Simulation summary

At the ωB97X-D3(BJ) level, the reactant complex of the gas-phase reaction Si(CH3)3(OCH3) + Si(O)(OSiH3)2 → Si(CH3)3(OSi(OCH3)(OSiH3)2) (singlet; second reactant: a molecular model of a silanone, which is an Si=O; surface modeled: silica) shows an entropy with respect to the infinitely separated reactants (298 K, 1 bar) of -193.7 J/(mol K) and a Hirshfeld group charge Q of the atoms originating from the first reactant of 0.37 e.
According to ωB97X-D3(BJ), the pre-reaction complex for the gas-phase reaction MoOCl<sub>4</sub> + Si(OH)(OSiH<sub>3</sub>)<sub>3</sub> → MoO(OSi(OSiH<sub>3</sub>)<sub>3</sub>)Cl<sub>3</sub> + HCl (singlet; second reactant: a molecular model of a lone silanol; surface modeled: silica) has an entropy with respect to the infinitely separated reactants (298 K, 1 bar) of -201.7 J/(mol K) and a Hirshfeld group charge Q of the atoms originating from the first reactant of 0.00 e.
At the ωB97X-D3(BJ) level, the precursor complex for the gas-phase RhCl3 + SiCl2 → Rh(SiCl3)Cl2 insertion (singlet state) (remark: a ground state's spin is unsure) shows an entropy with respect to the infinitely separated reactants (298 K, 1 bar) of -185.6 J/(mol K).
At the ωB97X-D3(BJ) level, the reactant complex of the gas-phase protolysis Al(CH3)3 + CH3CH(CH3)OH → Al(CH3CH(CH3)O)(CH3)2 + CH4 (singlet) shows an entropy with respect to the infinitely separated reactants (298 K, 1 bar) of -168.6 J/(mol K) and a Hirshfeld group charge Q of the atoms originating from the first reactant of -0.31 e.
According to ωB97X-D3(BJ), the precursor complex for the gas-phase PtCl2(CO)2 + SiF2 → Pt(SiClF2)Cl(CO)2 insertion (singlet state) has an entropy with respect to the infinitely separated reactants (298 K, 1 bar) of -150.7 J/(mol K) and a Hirshfeld group charge Q of the atoms originating from the first reactant of 0.20 e.
At the ωB97X-D3(BJ) level, an intermediate of the gas-phase ligand exchange Ni(CH2CHCH2)Cp + Al(CH3)3 → Ni(CH2CHCH2)(CH3) + Al(CH3)2Cp (on the singlet surface, new bonds made with the old ones still present) shows an entropy with respect to the infinitely separated reactants (298 K, 1 bar) of -199.7 J/(mol K), a length of the additional Ni-Al bond between the two reactants of 2.54 Å, a Ni-Al MBO (additional reactant–reactant bond) of 0.20 and a Hirshfeld group charge Q of the atoms originating from the first reactant of 0.11 e.
At the ωB97X-D3(BJ) level, the reactant complex for gas-phase abstraction from InCl<sub>3</sub> by SiH<sub>3</sub> to give InCl<sub>2</sub> and SiH<sub>3</sub>Cl (doublet state) shows an entropy with respect to the infinitely separated reactants (298 K, 1 bar) of -119.7 J/(mol K), a length of the additional In-Si bond between the two reactants of 2.81 Å, an In-Si MBO (additional reactant–reactant bond) of 0.38, a Hirshfeld group charge Q of the atoms originating from the first reactant of -0.22 e and an excess of spin-up over spin-down electrons on the first reactant's atoms of 0.39.
At the ωB97X-D3(BJ) level, the reactant complex of the gas-phase abstraction CoCl2 + H → CoCl + HCl (triplet) shows an entropy with respect to the infinitely separated reactants (298 K, 1 bar) of -93.3 J/(mol K), a length of the additional Co-H bond between the two reactants of 1.45 Å, a Co-H MBO (additional reactant–reactant bond) of 0.84, a Hirshfeld group charge Q of the atoms originating from the first reactant of -0.05 e and an excess of spin-up over spin-down electrons on the first reactant's atoms of 2.14.